amorphous HfO2 surface with an OH density of 6.7 nm⁻², Si2H6 adsorbed, 1.19 nm² of surface per supercell by ωB97M-V//r2SCAN+rVV10 (remark: not checked against measurements; one patch of a glass that a learned potential made) → non-dissociative adsorption energy (negative if bound) -0.67 eV
methylated a-SiO2 (SiOCH model) with 2.8 Si-CH3 and 1.4 OH per nm², tricarbonyl(trimethylenemethane)ruthenium adsorbed on a full inhibitor layer of (tert-butyl)(dimethylamino)dimethylsilane (bound by SiMe2(tBu)(NMe2) + H* → SiC6H15* + C2H7N; 0.7 per nm²), 1.45 nm² of surface per supercell by ωB97M-V//r2SCAN+rVV10 (remark: not checked against measurements; one patch of a glass that a learned potential made; the slab may have a lower form) → non-dissociative adsorption energy (negative if bound) -0.63 eV
pristine (100) surface of TiN, Mo(CO)6 adsorbed on a full inhibitor layer of butanal (bound by butanal → C4H7O* + ½ H2; 5.6 per nm²), less one molecule per cell,, 1.78 nm² of surface per supercell by r2SCAN+rVV10 (remark: not checked against measurements) → non-dissociative adsorption energy (negative if bound) -0.57 eV
clean (111) facet of Pt, H2O adsorbed on a full inhibitor layer of butanethiol (bound by BuSH → C4H9S* + ½ H2; 5.4 per nm²), 1.67 nm² of surface per supercell by rev-vdW-DF2//r2SCAN+rVV10 (remark: r2SCAN+rVV10 missed its lab check on layers' densities and losses; the reference surface relaxed to a lower form) → non-dissociative adsorption energy (negative if bound) -0.16 eV